Computed values

| crystal | symmetry | system | functional | remark | result |
|---|---|---|---|---|---|
| tetragonal Ba4AsP(101) surface | P4/mmm | 17.6 Å thin film | r2SCAN+D3(BJ) | - | work function 1.98 eV |
| monoclinic SrW2O6(010) surface | C2/m | 4.4 Å thin film | DFT-HSE06 | - | calculated smallest direct gap 4.043 eV |
| tetragonal Rh3Al | I4/mmm | - | optB86b-vdW | - | density of states within about 0.2 eV of the Fermi level 0.867 states/eV per atom; mean Fermi velocity 2.154 10⁵ m/s |
| trigonal TaSi2 | P3112 | beryllium-for-silicon substitution (Be_Si), 1 in every 18 substituted | DFT-r2SCAN | - | lattice constant a 4.766 Å; lattice constant c 6.556 Å; mean distance from the doped site to its 14 nearest neighbours 2.808 Å; change in volume per atom -0.567 % |
| tetragonal Ba2TaO4 | I4/mmm | neutral barium vacancy (V_Ba), supercell of 35 atoms | DFT-r2SCAN | - | density of states within about 0.4 eV of the Fermi level 0.259 states/eV per atom |
| orthorhombic Al5Ge | Cmmm | - | DFT-r2SCAN | - | density of states within about 0.4 eV of the Fermi level 0.382 states/eV per atom |
| monoclinic KNaZn3O4 | Cm | neutral oxygen vacancy (V_O) (next to 2 Na and 2 Zn), supercell of 27 atoms | DD-r2SCANH | - | calculated widest gap near the Fermi level 2.776 eV; calculated gap between filled and empty levels 2.776 eV |
| tetragonal BeZn3S4(100) surface | I-42m | 5.2 Å thin film | PET-OMat-S (machine-learned potential) | - | surface energy 1.19 J/m² |
| PbN3Br | Pnma | (010) surface, 6.3 Å film | WC | doubtful: it includes the strain energy of another functional's geometry | surface energy 0.25 J/m² |
| La2PTe | R3m | neutral Te interstitial, 28-atom cell | DFT-r2SCAN | - | largest shift of a host atom 2.848 Å |
| Ta3TiVC5 | R3m | neutral C vacancy (site 4 of 5), 40-atom cell | mBEEF | doubtful: the cells may differ in a second way, such as a distortion that only some of them made, so their differences needn't come from the stated change | density of states within about 0.4 eV of the Fermi level 0.354 states/eV per atom |
| monoclinic Cd4ZnS4Te | C2 | - | DFT-r2SCAN | - | hole mass (harmonic mean over directions) 0.546 m_e |